First-principles data

With DFT-r2SCAN, we obtain for Zr₂Ni₃Be₁₄ (R3̄m, rhombohedral) a theoretical density of 4.28 g/cm³, a decomposition energy (negative if stable) of 15 meV per atom, an E_coh of 4.46 eV/atom and an electronic DOS g(EF) of 0.34 per eV per atom. Calculations on hexagonal close-packed Ge with DFT-r2SCAN yield a theoretical density of 6.43 g/cm³, a decomposition energy (negative if stable) of 574 meV per atom, an E_coh of 3.31 eV/atom and an electronic DOS g(EF) of 0.42 per eV per atom. When Ge (Fd-3m) is measured, the cohesive energy is 377 kJ/mol. When Ge (diamond, Fd-3m) is measured, the density is 5.32 g/cm³ (298 K). Calculations on YbYH3 (Fd-3m) with DFT-r2SCAN yield a theoretical density of 6.24 g/cm³, an E_coh of 3.25 eV/atom and an electronic DOS g(EF) of 0.679 per eV per atom. Calculations on ScMg₄Au₃ (Pbam, orthorhombic) with DFT-r2SCAN yield a theoretical density of 8.04 g/cm³, a decomposition energy (negative if stable) of 34 meV per atom, an E_coh of 3.22 eV/atom and an electronic DOS g(EF) of 0.51 per eV per atom.